First-principles data

| Crystal | Symmetry | Theory | Density of states N(E) averaged over approximately E_F ± 0.2 eV [states/eV per atom] | avg. Fermi velocity v_F [10⁵ m/s] |
|---|---|---|---|---|
| Ti2InSi | P4/mmm | AM05 | 0.598 | 3.294 |